Simulation summary

Calculations on SiHCl (space group Pnma) with r2SCAN+rVV10 yield a density of 1.83 g/cc and an E_coh of 3.39 eV atom⁻¹.

With r2SCAN meta-GGA, we obtain for Dy4Pd5Bi4 (space group P-43m) a density of 10.98 g/cc, a formation energy with respect to competing phases of 66 meV per atom and a N(E_F) of 0.11 per eV per atom.

Calculations on zinc-blende MnSe (space group F-43m) with r2SCAN meta-GGA yield a density of 4.46 g/cc, a formation energy with respect to competing phases of -204 meV per atom and an E_coh of 3.82 eV atom⁻¹. When MnSe (Fm-3m) is measured, the density is 5.45 g/cm³ and the cohesive energy is 3.52 eV per atom (heats of formation).

Calculations on Cs2SrTa2O7 (space group R-3m) with r2SCAN meta-GGA yield a density of 4.61 g/cc, a formation energy with respect to competing phases of 123 meV per atom and an E_coh of 6.08 eV atom⁻¹.

Calculations on Sr3Rh(CN)3 (space group P63/m) with r2SCAN meta-GGA yield a density of 3.97 g/cc, a formation energy with respect to competing phases of -46 meV per atom and an E_coh of 5.54 eV atom⁻¹.

With r2SCAN meta-GGA, we obtain for Li2BaTa2O7 (space group I4/mmm) a density of 7.19 g/cc, a formation energy with respect to competing phases of 11 meV per atom and an E_coh of 6.44 eV atom⁻¹.

Calculations on strontium mercury fluoride (SrHgF4) (space group I4/mcm) with DFT (PBEsol) yield a density of 6.53 g/cc.

Calculations on Hg2SO4 (space group P2/c) with r2SCAN+D4 yield a density of 7.10 g/cc and a formation energy with respect to competing phases of -70 meV per atom.

Calculations on PbAl2O4 (space group Ama2) with r2SCAN meta-GGA yield a density of 5.47 g/cc, a formation energy with respect to competing phases of 18 meV per atom and an E_coh of 5.75 eV atom⁻¹. As measured, PbAl2O4 (P21) has a density of 5640 kg/m³.

Calculations on Sm2MoSiO8 (space group I-4) with r2SCAN meta-GGA yield a density of 6.25 g/cc and a formation energy with respect to competing phases of -2 meV per atom.

With r2SCAN meta-GGA, we obtain for the Sr-Mg-In compound SrMgIn3 (space group I-4m2) a density of 5.43 g/cc, a formation energy with respect to competing phases of -17 meV per atom, an E_coh of 2.58 eV atom⁻¹ and a N(E_F) of 0.23 per eV per atom.

With r2SCAN+rVV10, we obtain for W3Se2S4 (space group P-62m) a density of 7.41 g/cc, a formation energy with respect to competing phases of 26 meV per atom and an E_coh of 5.56 eV atom⁻¹.

With r2SCAN+rVV10, we obtain for CaCN3H3 (space group P-6) a density of 2.07 g/cc, a formation energy with respect to competing phases of 71 meV per atom and an E_coh of 4.55 eV atom⁻¹.

With r2SCAN+rVV10, we obtain for Hg3(AsO4)2 (space group P21/c) a density of 7.80 g/cc, a formation energy with respect to competing phases of -17 meV per atom and an E_coh of 3.38 eV atom⁻¹.

With r2SCAN meta-GGA, we obtain for GeCN2 (space group P2/c) a density of 2.71 g/cc, a formation energy with respect to competing phases of 340 meV per atom and an E_coh of 5.03 eV atom⁻¹.

With r2SCAN meta-GGA, we obtain for MgIn3 (space group Pm-3m) a density of 6.30 g/cc, an E_coh of 2.30 eV atom⁻¹ and a N(E_F) of 0.32 per eV per atom.

Calculations on mercury tantalum vanadium oxide (HgTaVO6) (space group Cm) with r2SCAN+D4 yield a density of 7.63 g/cc and a formation energy with respect to competing phases of 49 meV per atom.

Calculations on rubidium scandium oxide (RbScO2) (space group P63/mmc) with r2SCAN+rVV10 yield a density of 4.67 g/cc, a formation energy with respect to competing phases of -48 meV per atom and an E_coh of 5.69 eV atom⁻¹.

Calculations on Cs2P2S6 (space group Immm) with r2SCAN+rVV10 yield a density of 2.94 g/cc and an E_coh of 3.56 eV atom⁻¹.

Calculations on ScAuGe (space group P63mc) with r2SCAN meta-GGA yield a density of 9.34 g/cc, a formation energy with respect to competing phases of -53 meV per atom, an E_coh of 4.55 eV atom⁻¹ and a N(E_F) of 0.14 per eV per atom.

With r2SCAN meta-GGA, we obtain for ScTa2C2 (space group R-3m) a density of 10.70 g/cc, an E_coh of 7.78 eV atom⁻¹ and a N(E_F) of 0.328 per eV per atom.

With r2SCAN meta-GGA, we obtain for Ba2AlSi3 (space group P-6m2) a density of 4.00 g/cc, a formation energy with respect to competing phases of 25 meV per atom, an E_coh of 4.05 eV atom⁻¹ and a N(E_F) of 0.45 per eV per atom.

With optB86b-vdW, we obtain for TaNbSe2Cl2 (space group Pmn21) a density of 6.69 g/cc.

With r2SCAN meta-GGA, we obtain for ZnGa2As3H3Se (space group Cmc21) a density of 4.41 g/cc, a formation energy with respect to competing phases of 87 meV per atom and an E_coh of 2.79 eV atom⁻¹.

Calculations on Te3I2 (space group C2/m) with optB86b-vdW yield a density of 5.49 g/cc, a formation energy with respect to competing phases of 117 meV per atom and a N(E_F) of 0.09 per eV per atom.

With r2SCAN+rVV10, we obtain for thallium indium iodide (TlInI2) (space group Amm2) a density of 6.34 g/cc, a formation energy with respect to competing phases of 0 meV per atom and an E_coh of 2.58 eV atom⁻¹.

With r2SCAN meta-GGA, we obtain for the Hf-Mo-Al compound HfMoAl (space group Cmcm) a density of 9.51 g/cc, a formation energy with respect to competing phases of 1 meV per atom, an E_coh of 5.55 eV atom⁻¹ and a N(E_F) of 0.61 per eV per atom.

With r2SCAN meta-GGA, we obtain for cesium yttrium oxide (CsYO2) (space group R-3m) a density of 5.69 g/cc, a formation energy with respect to competing phases of -36 meV per atom and an E_coh of 5.51 eV atom⁻¹.

Calculations on potassium actinium tin oxide (KAcSn2O6) (space group I-42m) with r2SCAN meta-GGA yield a density of 7.34 g/cc and an E_coh of 5.15 eV atom⁻¹.

With r2SCAN+rVV10, we obtain for CdSb2S3I2 (space group C2/m) a density of 4.95 g/cc, a formation energy with respect to competing phases of 36 meV per atom and an E_coh of 2.83 eV atom⁻¹.

Calculations on AgSnSeI (space group P3m1) with r2SCAN meta-GGA yield a density of 5.76 g/cc, a formation energy with respect to competing phases of 81 meV per atom and an E_coh of 2.78 eV atom⁻¹.

With r2SCAN meta-GGA, we obtain for yttrium palladium germanide (YPdGe) (space group Imm2) a density of 7.63 g/cc, a formation energy with respect to competing phases of -51 meV per atom, an E_coh of 5.08 eV atom⁻¹ and a N(E_F) of 0.36 per eV per atom.